When the (010) surface of MgNiSi [Pnma, orthorhombic] (t_film = 11.9 Å) is calculated with MS-B86bl, the work function is 4.34 eV. We ran PBEsol on the (110) surface of NiSc [Pm3̄m, cubic] (t_film = 13.3 Å) and found that its work function is 3.60 eV. We ran HSE06 on a nitrogen atom occupying a sulfur lattice site (N_S) (site 3 of 7) in a sheet of ordered WS₁.₄Se₀.₆ (1 in every 14 substituted) (remark: doubtful) and found that its work function is 5.43 eV. We ran HSE06 on the (0001) surface of Au₃Bi₃Sn [R3̄, rhombohedral] (t_film = 11.3 Å) and found that its work function is 4.38 eV. We ran r2SCAN on the (112̄0) surface of AgAu₂RhSc₄ [R3̄m, rhombohedral] (t_film = 11.8 Å) and found that its work function is 3.58 eV. When the (110) surface of Heusler Au₂InY (t_film = 4.9 Å) is calculated with v2-sregTM, the work function is 4.04 eV. When the (110) surface of InY₂Zn [P4/mmm, tetragonal] (t_film = 5.1 Å) is calculated with PBEsol, the work function is 3.51 eV. We ran r2SCAN on the (0001) surface of V3Zn3Al [P63/m] (10.9 Å film) and found that its work function is 4.53 eV. We ran SCAN+rVV10 on the (100) surface of WP2 [C2/m] (11.1 Å film) and found that its work function is 4.83 eV. We ran HSE12 on the (110) surface of GaLiPtZr [F4̄3m, cubic] (t_film = 6.7 Å) and found that its work function is 3.44 eV. We ran r2SCAN on the (10-10) surface of Sr5Mg [R32] (4.0 Å film) and found that its work function is 2.58 eV. We ran r2SCAN on the (100) surface of Ba₆InMg₂ [Fmmm, orthorhombic] (t_film = 12.1 Å) and found that its work function is 2.49 eV. We ran MS-PBEl on the (001) surface of NbTa₅W₆ [Immm, orthorhombic] (t_film = 20.4 Å) and found that its work function is 4.70 eV. When a (100)-oriented film of Ni₃Ru₄ (thickness ≈ 8 Å, indexed as {221} in the underlying cubic cell) is calculated with r2SCAN, the work function is 4.62 eV. We ran r2SCAN on the (001) surface of Al₃Cr₂ [P4₁32, cubic] (t_film = 6.5 Å) (remark: doubtful) and found that its work function is 4.46 eV. When the (110) surface of HfTi2C2N [I4mm] (8.8 Å film) is calculated with MS-PBEl, the work function is 3.38 eV.